Calculated properties

MACE-MPA-0 (machine-learned potential) predicts that CaBiO2Br (space group C2/m) has a volume of 20.0 Å³/atom.
DFT (r2SCAN) predicts that Co2IrNi3Ga2 (space group P-4m2, No. 115) has a volume of 11.8 Å³/atom.
hybrid DFT (HSE06) predicts that Rb2SrSn2S4 (space group C2/m, No. 12) has a volume of 31.0 Å³/atom.
SevenNet-0 (machine-learned potential) predicts that Fe6Pt5Ni (space group Immm, No. 71) (+2% biaxial strain in the (100) plane) has a volume of 13.6 Å³/atom.
DFT (PBEsol) predicts that CrPt12 (space group Im-3, No. 204) (remark: not the ground state) has a volume of 15.2 Å³/atom.
DFT (PBEsol) gives SnB2Te4 (space group I422, No. 97) a volume of 25.6 Å³/atom.
r2SCAN-L predicts that Ag2CeN2 (space group P-3m1, No. 164) has a volume of 15.3 Å³/atom.
CHGNet 0.3.0 (machine-learned potential) predicts that TiGa2 (space group Cmmm, No. 65) (+1.2% uniaxial strain along [010]) has a volume of 15.9 Å³/atom.
SevenNet-0 (machine-learned potential) predicts that PbTi2HfO6 (space group Fm-3m, No. 225) (at 8 GPa) has a volume of 11.5 Å³/atom.
DFT (r2SCAN) predicts that InBiS2 (space group R-3m) (+1.6% biaxial strain in the (0001) plane) has a volume of 26.5 Å³/atom.
vdW-DF-cx gives Zn4N (space group Pm-3m, No. 221) a volume of 13.9 Å³/atom.
PET-MAD-S 1.6 (machine-learned potential) gives V8CrMo3 (space group C2/m, No. 12) a volume of 13.9 Å³/atom.